DFT results

We ran r2SCAN molecular dynamics on one impact of a neutral 25 eV Ar atom on initially clean buckled-dimer Si(100)-p(2×2) with 13.5 F atoms added per nm² (incident along the normal, on a line that passes 1.99 Å from F 0.9 Å above the top and 1.23 Å from F 0.2 Å below the top, slab at 0 K, depths below the host's highest atom, negative above it) (remark: one trajectory, not a mean) and found that its nearest-neighbor distance of the projectile at t = 1.2 fs is 3.26 Å, its nearest-neighbor distance of the projectile at t = 7.1 fs is 2.78 Å, its nearest-neighbor distance of the projectile at t = 13 fs is 2.38 Å, its nearest-neighbor distance of the projectile at t = 19 fs is 2.14 Å, its nearest-neighbor distance of the projectile at t = 25.4 fs is 1.80 Å and its nearest-neighbor distance of the projectile at t = 28.2 fs is 1.77 Å.
When the Σ = 3 asymmetrical [1-10] tilt boundary (55-1)/(117) in b.c.c. molybdenum is calculated with RPBE (remark: not checked against measurements), the interfacial work of separation is 4.34 J/m2.
When the reaction [C4H9S]* + MoO2Cl2 → Cl* + [C4H9S]MoO2Cl at a full inhibitor layer of butanethiol (bound by BuSH + OH* → C4H9S* + H2O; 2.7 per nm²) on amorphous TiO₂ surface with an OH density of 4.1 nm⁻² (supercell area of 1.46 nm²) is calculated with r2SCAN+rVV10 (remark: not checked against measurements; in the adsorbed product the ligand only bridges to the surface; one patch of a glass that a learned potential made), the ΔE, separated reactants → adsorbed products is -1.35 eV.
When the gas-phase dissociative electron attachment e⁻ + BCl(OiPr) → BCl⁻ + OiPr is calculated with B2GP-PLYP-D3(BJ)//ωB97X-D3(BJ) (remark: not checked against measurements), the thermodynamic threshold energy at 0 K is 4.42 eV.
We ran RPBE on pseudomorphic Fe on Os(0001) (remark: the same calculation in r2SCAN+rVV10 missed its lab check on wetting) and found that its ΔEf (ML 1) per atom vs. unstrained bulk metal, negative for wetting is 0.03 eV, its ΔE per atom for adding monolayer 2 from unstrained bulk metal is -0.01 eV, its ΔE per atom for adding monolayer 3 from unstrained bulk metal is 0.17 eV, its surface energy change Δγ at 1 ML, with the film metal referenced to its bulk is 0.07 J/m2, its Eb(1 ML) = (E_slab + N E_atom − EML/slab)/N is 4.24 eV and its burial energy per atom of the first monolayer, below the substrate's top layer is 0.24 eV.
We ran r2SCAN on r2SCAN+rVV10 geometries on intact adsorbed NbCl5 on bare RuAl(110) (coverage 1.00 per nm²) (remark: at best metastable, as a reacted form is lower) and found that its electron work function (EWF) with adsorbate is 5.68 eV.
When the breaking of the Hf-O bond by H₃PO₄(aq) in hafnium silicate modeled as the cluster Hf(OH)₃-OSi(OH)₃ (1 M etchant, 3 more waters treated explicitly, bond from the metal to the incoming group forms first) is calculated with ωB97M-V/C-PCM//B3LYP-D4 (remark: this method missed its lab check; the change with temperature is unreliable; the metal has fewer neighbors than in many solids, so may react far more easily than its film; the metal may hold too few waters; ωB97M-V's barriers on metals are below measured ones; forms with a further bridge, which can be much lower, were left out), the log10 of the Eyring rate constant per bond (s⁻¹) at 80 °C and 1 M etchant is 4.6 and the log10 of the Eyring rate constant per bond (s⁻¹) at 160 °C and 1 M etchant is 6.0.
We ran r2SCAN+rVV10 on H-covered Al(111) at a coverage of 3.6 H atoms/nm², starting from the clean surface (cell area 0.83 nm²) (remark: this method missed its lab check on level shifts) and found that its surface work function is 4.36 eV and its work function change relative to the unmodified surface is 0.17 eV.
When NiSi(111), Ni/Si-terminated: cyclo[C(CH₂CH₃)CH₂CH₂CH₂CH]* → cyclo[C(CH₂CH₃)CH₂CH₂CHCH]* + H* is calculated with harmonic transition-state theory on rev-vdW-DF2 (remark: this method missed its lab check on barriers), the log10 kf(200 °C) in s⁻¹ is 1.9, the log10 kf(300 °C) in s⁻¹ is 3.9, the log10 kf(400 °C) in s⁻¹ is 5.3, the 300 °C reverse rate constant per site at unit coverages, log10(k/s⁻¹) is -2.3 and the log10 γ at 300 °C, γ = reaction probability per gas-surface collision is -1.0.
We ran r2SCAN-D4//ωB97X-D3(BJ) on the gas-phase reaction of As(SH) with a free electron to produce As and the SH⁻ anion (remark: not checked against measurements) and found that its thermodynamic threshold energy at 0 K is 0.41 eV.
We ran r2SCAN + T-matrix and Boltzmann transport on Cu on Al's site in α-Al2O3 in R-3c (charge -2, Cu relaxed off the site, no free-carrier scattering, 1e20 defects/cm³, averaged over directions) (remark: this method missed its lab check on dopants that give free carriers; the defect's scattering is probably a little low; may not be converged in the phonon mesh) and found that its lattice thermal conductivity at room temperature with defect scattering from force-constant changes only is 30.8 W m⁻¹ K⁻¹.
When cyclo[CH(SiH₃)CHCHCHCH]* on Si-terminated CoSi₂(111) is calculated with optB88-vdW//rev-vdW-DF2 (remark: the same calculation in rev-vdW-DF2 missed its lab check on binding energies), the harmonic free energy of adsorption at 10 Pa and 200 °C is 0.59 eV, the harmonic free energy of adsorption at 10 Pa and 300 °C is 0.87 eV and the harmonic free energy of adsorption at 10 Pa and 400 °C is 1.15 eV.
When hydrogen-occupied oxygen vacancy (one H) in a-In-Ga-Zn-O, metal atomic ratio In:Ga:Zn = 2:1:1 is calculated with HSE06 (relaxed in HSE06) (remark: a learned potential made the glass; not checked against measurements; the RPA puts such levels lower in energy; some of its traps are shallow in r2SCAN, and may ionise in a larger cell), the standard deviation of the (+1/-1) charge transition level over sites is 0.27 eV and the SD of the (+1/-1) CTL over sites, with any downhill hop taken in both charge states is 0.23 eV.
We ran r²SCAN on a Zn atom (bonded to 4 O at 1.87 to 2.04 Å) in amorphous InGaZnO4 (cooled at 3 K/ps) (defect-free, quenched sample 5) (remark: such values missed their lab check; a learned potential made the glass) and found that its ⁶⁷Zn NQCC (C_Q) is -21.4 MHz and its EFG tensor asymmetry is 0.64.
When Crᵢ in β-moly disilicide is calculated with DD-RSH-CAM (remark: a lower state may be missing; a charge may not be stable; this method missed its lab check), the minimum stable charge state is -2 e.
We ran RPBE-D3//r2SCAN+rVV10 on the H₂O/InAs(110) adsorption system with a bare substrate (adsorbed as the whole molecule, 0.64 per square nanometre) (remark: the same calculation in r2SCAN+rVV10 missed its lab check) and found that its E_slab+ads − E_slab − E_ads,free is -0.66 eV.
When the etch step (*O)2SiF2 + SF4(g) → (*O)SiF3 + *OSF3 (SF4 breaking the Si-O back bond; once the site has reacted with 1 HF) on α-cristobalite SiO₂(101) at a single-silanol coverage of 4.9 groups/nm² (in-plane cell area of 1.63 nm²) is calculated with transition-state theory on HSE06-D3(BJ)//r2SCAN+rVV10 with a ωB97M-V cluster correction (remark: r2SCAN+rVV10 missed its lab check on barriers), the log10 of the rate of passage through the TS in s⁻¹ per free site from the gas-phase reactant at 1 Torr and 25 °C is -13.3, the log10 of the rate of passage through the TS in s⁻¹ per free site from the gas-phase reactant at 1 Torr and 250 °C is -7.7, the log10 of the rate of passage through the TS in s⁻¹ per free site from the gas-phase reactant at 1 Torr and 600 °C is -4.6, the log10 of the rate constant in s⁻¹ for passage from the adsorbed state through the TS at 25 °C is -8.8, the log10 of the rate constant in s⁻¹ for passage from the adsorbed state through the TS at 250 °C is -0.4 and the log10 of the rate constant in s⁻¹ for passage from the adsorbed state through the TS at 600 °C is 4.1.
We ran rev-vdW-DF2 on an ordered monolayer of the phosphonic acid C8H19O3P (R-PO(OH)2 → RPO3H* + H*, R = octyl, H* on a surface anion) on bare monoclinic WO3(001) (1.84 molecules per nm², 1 per cell) (remark: not checked against measurements; protons moved, so the layer isn't quite the equation's product) and found that its ΔE_rxn per molecule (vs uncoated surface + gas, negative if favourable) is -2.54 eV and its reaction energy per unit area relative to the uncoated surface and gas-phase molecules (negative = favorable) is -4.7 eV/nm².
When dissociation of adsorbed SiI₂OH into SiIOH* and I* on Si-terminated t-WSi₂(112) (tetragonal) is calculated with optB88-vdW//rev-vdW-DF2 (remark: the same calculation in rev-vdW-DF2 missed its lab check; the saddle has no imaginary mode on a rigid slab), the energy barrier for the surface reaction from the adsorbed initial state is 0.01 eV.
When Ge-doped 4H-SiC (P6₃mc, 1.0×10²¹ cm⁻³, 2.08% of C sites substituted) (periodically repeated neutral dopants, k site coordinated by 4 Si, r2SCAN lattice constants of the pristine host, site symmetry 3m, no SOC) is calculated with LAK on r2SCAN geometries (remark: not checked against measurements; another form is close in energy, and other methods may prefer it), the dopant-induced shift of the lowest CBM sublevel is -0.106 eV, the CB-edge spectral weight in the lowest split level is 17 %, the doping-induced shift of the second-lowest level of the split conduction band edge is -0.023 eV, the CB-edge spectral weight in the 2nd-lowest split level is 55 %, the shift ΔE of the third-lowest CBM-derived level upon doping is 0.079 eV and the spectral weight of the third-lowest level into which the conduction band edge splits is 15 %.
We ran PBE0-D3(BJ)/SMD//B3LYP-D4 on HF₂⁻ attack on the germanium model cluster GeH(GeH₃)F-H in water with cleavage of the Ge–H bond (extra explicit H2O: 3, etchant: 1 mol/L, pathway: direct, no adduct) (remark: this method missed its lab check; the change with temperature is unreliable; ωB97M-V's barriers for Ge and SiGe are far above those from measured etch rates) and found that its log10 of the Eyring rate constant per bond (s⁻¹) at 80 °C and 1 M etchant is -6.9.
We ran HSE06 on r2SCAN geometries on an O atom (bonded to 2 Ga and 2 Zn; 3.90 Å from the defect) at interstitial H (charge -1; as a hydroxyl; nearest metals Ga at 2.2 Å, Ga at 2.4 Å, Zn at 2.4 Å, Zn at 2.6 Å and Zn at 2.7 Å) in amorphous ternary oxide containing gallium and zinc in a mole ratio of 1 to 1 (remark: such values missed their lab check; a learned potential made the glass; metals trap two of the electrons, and in HSE06 such forms are almost never as stable as charge +1; includes a lasting rearrangement of the glass; the sign means little, as η is near 1) and found that its ¹⁷O quadrupole coupling constant (C_Q) is 2.74 MHz.
When the reaction MoO2Cl* + H2 → MoHO2* + HCl on TiN(111), with a full layer of O in the places of the next N, and H on one O in three, carrying the product of O-H* + MoO2Cl2 → O-MoO2Cl* + HCl (supercell area of 0.93 nm²) is calculated with r2SCAN+rVV10 (remark: not checked against measurements; a structure isn't fully relaxed; includes a surface proton's move), the energy barrier with respect to the adsorbed state is 1.71 eV.
When Sc_Al in CuAu-I GaAlAs₂ (ordered alloy) is calculated with r²SCAN, the Bader charge of the Sc atom in charge state 0 is 1.67 e.